{"compound": "Mg2VO4", "space_group": "#227", "system": "Pb_V defect, 1 in 4", "method": "DFT (r2SCAN)", "DOS within ~0.4 eV of EF [states/eV per atom]": 0.226, "spin polarization near EF [%]": 49.00, "net spin magnetization integrated over the cell [Bohr magnetons]": 2.171, "largest local spin magnetic moment μ_spin [Bohr magnetons]": 0.858}
{"compound": "Sc4Ni6Sn3Ge", "space_group": "#6", "method": "BEEF-vdW", "ΔHf [eV/atom]": -0.58}
{"compound": "RhAu4", "system": "(101) slab, about 10 Å thick ({531} on the underlying cubic axes), with Ag for the outermost Au", "method": "DFT (r2SCAN)", "remark": "doubtful", "DOS within ~0.2 eV of EF [states/eV per atom]": 0.716}
{"compound": "Ga2Al4N3P3", "space_group": "#8", "system": "Fe_Ga defect (4-fold site), 1 in 4", "method": "SevenNet-l3i5 (machine-learned potential)", "substitution energy E_sub [eV]": 0.98}
{"compound": "Zr2Co3Al (10-10)", "space_group": "#194", "system": "4.4 Å film", "method": "PBEsol+SOC", "remark": "doubtful: it includes the strain energy of another functional's geometry", "surface energy σ [J m⁻²]": 2.49}
{"compound": "TaFe4Zn", "space_group": "#216", "system": "Sc_Ta defect, 1 in 4", "method": "DFT (LDA)", "DOS within ~0.4 eV of EF [states/eV per atom]": 0.883, "spin polarization near EF [%]": -8.00, "net spin magnetization integrated over the cell [Bohr magnetons]": 20.42, "largest local spin magnetic moment μ_spin [Bohr magnetons]": 1.410}
{"compound": "Pt3Au2", "space_group": "#164", "system": "neutral C_i defect, 35-atom cell", "method": "hybrid DFT (HSE06)", "DOS within ~0.4 eV of EF [states/eV per atom]": 0.512}
{"compound": "IrNiSi4 (11-20)", "space_group": "#166", "system": "5.9 Å film", "method": "DFT (r2SCAN)", "WF [eV]": 4.93}
{"compound": "TiMo3S2Se6", "space_group": "#8", "system": "Bi_S defect (next to 1 Mo and 2 Ti), 1 in 4", "method": "r2SCAN+D3(BJ)", "DOS within ~0.4 eV of EF [states/eV per atom]": 0.290}
{"compound": "TaMo2Si2C5", "space_group": "#156", "system": "neutral Li_i defect, 40-atom cell, from the pure elements", "method": "PET-OMat-S (machine-learned potential)", "E_f [eV]": -0.13}
{"compound": "LaCu4In", "space_group": "#216", "system": "Ba_La defect, 1 in 4", "method": "r2SCAN+D3(BJ)-ATM", "substitution energy E_sub [eV]": 1.69}
{"compound": "TiBi2 (1 0 1)", "space_group": "#140", "system": "6.7 Å film", "method": "DFT (PBEsol)", "surface energy σ [J m⁻²]": 0.83}
{"compound": "InAl6Sb7", "space_group": "#160", "method": "DFT (PBEsol)", "calculated width of the largest electronic gap close to EF [eV]": 0.835, "calculated gap between the highest occupied and lowest unoccupied levels [eV]": 0.835}
{"compound": "LiSn2BiSe4", "space_group": "#10", "system": "neutral Bi_Li defect, 32-atom cell", "method": "hybrid DFT (HSE06)", "calculated gap between the highest occupied and lowest unoccupied levels [eV]": 0.000}
{"compound": "Al2SiSe (1 1 0)", "space_group": "#122", "system": "6.0 Å film", "method": "DFT (r2SCAN)", "surface energy σ [J m⁻²]": 0.84}
{"compound": "Mg2Cd2S3Se", "space_group": "#65", "system": "neutral V_Se defect, 32-atom cell, from the pure elements", "method": "DFT (PBEsol)", "E_f [eV]": 2.58}